* amorphous InGaZnO4 of low density (5.53 g/cm³), O atom (bonded to 2 In and 2 Zn at 2.02 to 2.32 Å), defect-free, quenched sample 7: LAK on r2SCAN geometries (remark: such values missed their lab check; a learned potential made the glass) electric quadrupole coupling constant C_Q of the O-17 nucleus -2.58 MHz